With r²SCAN, we obtain for Cs5Mo4SbO16 (P-1) a mass density of 4.48 g cm⁻³, a formation energy with respect to competing phases of 4 meV atom⁻¹ and an E_coh per atom of 5.02 eV per atom.
With r²SCAN, we obtain for a neutral O vacancy in alpha-Cs2MoO4 (Pnma) a change in total cell magnetization due to one vacancy of 0.00 Bohr magnetons.
Calculations on Zr8Tl5C6 (P2/m) with r²SCAN yield a calculated energy gap of 0.00 eV.
Calculations on monoclinic LiCuMgSiS4 (#7) with r2SCANh yield a calculated energy gap of 3.67 eV.
With r²SCAN, we obtain for monoclinic Sc8As4S3 (#12) a mass density of 4.15 g cm⁻³, a formation energy with respect to competing phases of 39 meV atom⁻¹, an E_coh per atom of 5.18 eV per atom and a D(EF) of 0.47 per eV per atom.
With HSE, we obtain for monoclinic NaTaMoO6 (#9) a calculated minimum vertical gap between the valence and conduction bands of 3.59 eV and a mass density of 5.11 g cm⁻³.
With r2SCAN+rVV10, we obtain for tetragonal Cd14SnTe16(101) surface (#121) (remark: may be polar) a surface energy γ of 0.44 J/m².
Calculations on monoclinic LiTl5Ag4S10 (#7) with HSE yield a calculated energy gap of 0.80 eV.
With r²SCAN, we obtain for monoclinic MoFeSi2 (#4) a maximum atomic magnetic moment μ_max of 1.96 Bohr magnetons, a saturation magnetization of 0.00 T, a magnitude of the spin polarisation P at the Fermi energy of 0.00 % and an energy advantage of parallel spin alignment over the best alternative arrangement of -19 meV per magnetic atom.
With r2SCAN+rVV10, we obtain for NH4TlGe2Cl6 (P21) a mean atomic volume of 20.5 A^3/atom.
With r²SCAN, we obtain for tetragonal LiAgIn2S4 (#82) a magnetic moment per atom of 0.00 μB per atom.
With the study of adsorption in HSE06+D4 (starting from r2SCAN's structures), we obtain for the (010) surface of Hf5Ge4 (Pnma) a ΔE_H* (HSE06+D4) of -1.31 eV, a ΔE_N* (HSE06+D4) of -2.18 eV and a ΔE_H* − ΔE_N* at the HSE06-D4 level of 0.87 eV.